Calculated properties

| formula | space group | functional | remark | result |
|---|---|---|---|---|
| Al23 Ge6 Mo1 O48 | Pm, No. 6 | r²SCAN | the magnetic order is undecided | largest atomic moment 1.59 μB; magnetisation 0.04 T; lead of parallel spins over the best other order 0.0 meV per magnetic atom |
| CuGa3O6 | Cm | r²SCAN+U | - | largest atomic moment 1.02 μB; magnetisation 0.00 T; lead of parallel spins over the best other order -5 meV per magnetic atom |
| C6 Co21 Nb2 | Fm-3m, No. 225 | PBEsol | - | largest atomic moment 1.53 μB; magnetisation 0.72 T; size of the spin polarisation at Fermi level 34 %; lead of parallel spins over the best other order 30 meV per magnetic atom |
| N6 V7 | R-3, No. 148 | r²SCAN | - | largest atomic moment 1.34 μB; magnetisation 0.00 T; size of the spin polarisation at Fermi level 0.00 %; lead of parallel spins over the best other order -55 meV per magnetic atom |